According to r²SCAN, CaRhIr [Imma] has a hyperbolic window width of 0.00 eV and an average imaginary part of the interband relative permittivity (800–2500 nm) of 51.